First-principles data

Compound; Method; Remark; Result
reaction CH₃C(CH)(CH₃)NH₂* + O* → CH₃C(C)(CH₃)NH₂* + OH* on the Ru(0001) surface; harmonic transition-state theory on rev-vdW-DF2; this method missed its lab check on barriers; "log10 of the forward rate constant in s⁻¹ (200 °C, per site at unit coverages) -0.5; log10 of the forward rate constant in s⁻¹ (300 °C, per site at unit coverages) 1.9; log10 of the forward rate constant in s⁻¹ (400 °C, per site at unit coverages) 3.6; log10 of the backward rate constant in s⁻¹ (300 °C, per site at unit coverages) 3.2"
CCO* → CO* + C* on Mo(321); harmonic transition-state theory on RPBE//rev-vdW-DF2; -; "log10 of the forward rate constant in s⁻¹ (200 °C) 4.3; log10 of the forward rate constant in s⁻¹ (300 °C) 5.8; log10 of the forward rate constant in s⁻¹ (400 °C) 6.9; log10 of the backward rate constant in s⁻¹ (300 °C, per site at unit coverages) 5.0"